1. strontium osmium ruthenium oxide SrOsRuO₆ (space group P312, No. 149): MACE-MPA-0 (machine-learned potential) shear modulus (Hill average) 31.64 GPa, Young's modulus (Hill average) 83.62 GPa, highest zone-centre vibration of the computed cell 583.6 cm⁻¹, energy of mixing from SrRu2O6 and SrOs2O6 in the P-31m structure -21.85 meV/atom, Poisson's ratio (Hill average) 0.321, longitudinal speed of sound in a polycrystal 4.474 km/s
2. Ca₄BiSeSI (space group I4̄m2, No. 119): DFT-LDA mean electron effective mass 0.25 electron masses
3. yttrium lead tin oxide Y₂PbSnO₆ (space group R3̄, No. 148): GGA-PBEsol formation energy -2.5 eV per atom
4. Sb4S5Te (space group C2/m): HSE03 volume 35 Å³ per atom
5. ScRh2NiB (space group P4/mmm), -1.5% biaxial strain in the (110) plane: HSE volume 13 Å³ per atom
6. calcium bismuth oxide Ca₄Bi₆O₁₃ (space group Amm2, No. 38), at p = 10 GPa: HSE volume 15 Å³ per atom
7. Cd₅S₂Te₃ (space group I4̄m2, No. 119): WC hole mass (harmonic mean over directions) 0.181 m_e
8. Ca₃MgPNI₂ (space group Pm, No. 6): r²SCAN (remark: doubtful) hole mass (harmonic mean over directions) 0.740 m_e
9. CsIF₂ (space group P6₃/mmc, No. 194): PBEsol+D3(BJ) mean electron effective mass 0.89 electron masses
10. radium tin fluoride RaSnF₆ (space group R3̄, No. 148): PET-MAD-S 1.6 (machine-learned potential) formation energy -3.4 eV per atom
11. CaGa₂As₂O₇ (space group R32, No. 155): r2SCAN+rVV10 volume 15 Å³ per atom
12. magnesium oxide: DFT-LDA calculated band gap 5.0 eV [experimental value: band gap 7.8 eV (magnesia)]